A surface Al atom (bonded to 3 N, and to C of the adsorbate; 1.8 Å below the adsorbate-free surface's top heavy atom) beside reacted InMe3 (split into C2H6In (on Al and F) and CH3 (on Al)) on AlN(0001) with 3/4 ML of F (1 ML = one per top-layer Al atom) (coverage 1.00 × 10¹⁴ cm⁻²) was studied in r2SCAN+rVV10 (remark: the slab has an unscreened polarization field; other products may be lower), where its shortest bond length Al-N equals 1.85 Å, its longest bond length Al-N equals 1.88 Å and its bond length Al-C (to the adsorbate) equals 2.35 Å.